Simulation summary

orthorhombic B1 Be1 Fe1 Mn1 [Pmn21]; r²SCAN; formation energy per atom: -0.23 eV atom⁻¹
trigonal H3 N1 Y2 [P-3m1]; r2SCANh; computed VBM–CBM gap: 0.50 eV
orthorhombic Cl3 Cu1 Fr1 [C2221]; r2SCAN+rVV10; V/N: 26.7 Å3/atom
Fe2SiO6 [P312]; r2SCAN+U; formation energy per atom: -1.82 eV atom⁻¹
trigonal Na1 Se1 Te1 Y1 [P3m1]; r2SCAN+rVV10; density: 4.67 g/cm^3; E_hull (compound itself excluded from the hull): 30 meV atom⁻¹; atomization energy per atom: 4.43 eV atom⁻¹
RhOF [P42/m], gap: HSE06, wavelength: 589, thickness: 500; r2SCAN with independent particles and HSE06's gap; high-frequency dielectric constant ε∞ in the independent-particle approximation: 7.72
TiCu4Te2 [R-3m]; rev-vdW-DF2; formation energy per atom: -0.04 eV atom⁻¹
Tl3WO3F3 [P21]; r2SCAN+rVV10; magnetic moment per atom: 0.00 μB/atom
TiTaC2 [R-3m], ion: C, by: vacancy; the learned potential PET-MAD (on structures that it relaxed and DFT didn't); vacancy-mediated C migration barrier (MLIP): 3.71 eV; activation energy for carbon migration in all three dimensions by the vacancy mechanism, from a machine-learned interatomic potential: 3.79 eV
tetragonal Ca1 Fe2 Si2 [I4/mmm]; r²SCAN; V/N: 15.6 Å3/atom
orthorhombic Al1 F5 Tl2 [Cmcm]; r²SCAN; formation energy per atom: -2.92 eV atom⁻¹
trigonal C4 Na3 Pt2 Rb1 [P-3m1]; HSE06; computed minimum vertical gap between the valence and conduction bands: 0.81 eV